DFT results

Crystal	Space group	Method	Remark	Highest zone-center phonon [cm⁻¹]
CdZnSeTe	R3m	LDA	without LO-TO splitting	218